Formula & Symmetry & Case & Theory & Ionization potential (IP) [eV] \\
\hline
Cd(NH$_3$)$_2$B$_6$O$_{10}$N$_2$H$_6$(010) surface & Fdd2 & terminated by H over N, from the bulk band edges & HSE06 & 7.2 \\
wurtzite-stannite Cu$_2$HgGeS$_4$(010) surface & Pmn2$_1$ & terminated by 2 S over 2 Cu, from the bulk band edges & r²SCAN & 5.2 \\
Sr2Cu2CoO2S2 & I4/mmm & (103) surface, ending in CoO over Sr, from the bulk band edges & r²SCAN & 3.9 \\
BaAl4Sb2O12 & I4/m & (100) surface, ending in 3 O over Al4Sb2O6, from the bulk band edges & HSE06 & 8.8 \\
CaO2 & I4/mmm & (001) surface, ending in O over Ca, from the bulk band edges & HSE06 & 6.5 \\
Cd2OS & Cm & (010) surface, ending in Cd2OS over Cd2OS, from the bulk band edges & r²SCAN & 6.0 \\
RbZn$_2$(HPO$_4$)(PO$_4$) & P-1 & (010)-oriented surface, terminated by H over ZnO$_2$, from the bulk band edges & HSE06 & 7.4 \\
perovskite YScO$_3$(100) surface & - & terminated by 2 O over YO, from the bulk band edges & r²SCAN & 6.4 \\